Computed values

RuHf6Sb2 [P-62m, No. 189]; DFT (r2SCAN) (remark: metallic, and in good metals electrons carry most of the heat); ratio of bulk to shear moduli (K/G) 2.01; longitudinal wave speed c_L 4.22 km s⁻¹; transverse elastic wave velocity v_t 2.31 km s⁻¹; Debye-averaged speed of sound 2.57 km s⁻¹; Debye temperature 278 K; theoretical minimum κ_L 0.65 W m⁻¹ K⁻¹
AlGa3Cu4Sc2 [P-4m2, No. 115]; DFT (r2SCAN) (remark: metallic, and in good metals electrons carry most of the heat); ratio of bulk to shear moduli (K/G) 4.00; longitudinal wave speed c_L 4.87 km s⁻¹; transverse elastic wave velocity v_t 2.11 km s⁻¹; Debye-averaged speed of sound 2.38 km s⁻¹; Debye temperature 283 K; theoretical minimum κ_L 0.81 W m⁻¹ K⁻¹